NbWSe3Te (P3m1, #156), Ti_Nb, 1 in 4; PBE+D3(BJ) (remark: doubtful: the average over energy may be far from the value at the Fermi level itself, and can even change the other way); DOS near EF (about ±0.4 eV) 0.476 states/eV per atom
ordered SrNiSi0.5Ge0.5 (Pmm2, #25); PBEsol; DOS near EF (about ±0.4 eV) 0.801 states/eV per atom